DFT-r2SCAN predicts that the nitrogen vacancy with added oxygen near the interface between Si3N4 and (001) silicon (z = 2.1 Å into amorphous Si3N4, with z = 0 at interface 1) (remark: one site in one model; includes a wider rearrangement of the stack; the defect moves or rebonds away from this site; not checked against measurements) has a ΔE_rxn for passivation (ref. molecular O2, EF at Si midgap, neg. = exothermic) of -6.24 eV and a defect passivation reaction energy from H2O evolving H2, exothermic negative, EF at midgap of Si of -3.75 eV.
DFT-r2SCAN gives the Ge-Ge + O complex at a regular bond near the GeO2/Ge(001) interface (1.1 angstroms inside the germanium from interface 1) (remark: one site in one model; not checked against measurements) a ΔE_rxn for passivation (ref. molecular O2, EF at Ge midgap, neg. = exothermic) of -2.49 eV and a defect passivation reaction energy from H2O evolving H2, exothermic negative, EF at midgap of Ge of -0.01 eV.